compound & space group & theory & remark & result \\
\hline
Li2PtSn & F-43m & optB88-vdW & - & electronic density of states near the Fermi level (within about 0.2 eV) 0.344 states/eV per atom; average band velocity magnitude at E_F 9.282 10⁵ m/s; Drude plasma energy ħω_p averaged over directions 6.954 eV; ρ × λ (directional average) 9.655 10⁻¹⁶ Ω m² \\
hexagonal SrCu3Ag2 & P6/mmm, #191 & MS2 & doubtful & electronic density of states near the Fermi level (within about 0.2 eV) 0.432 states/eV per atom \\